Crystal  Case  Theory  Remark  all-site mean magnitude of C_Q (eQV_zz/h) for ⁶⁷Zn [MHz]  Mean absolute value of C_Q (e²qQ/h) for ⁶⁷Zn in the 22 ZnO4 polyhedra [MHz]
low-density amorphous InGaZnO4 (4.75 g/cm³)  24 Zn atoms, quenched structure 3, no defects  HSE06 on r2SCAN geometries  such values missed their lab check; a learned potential made the glass  26.2  25.8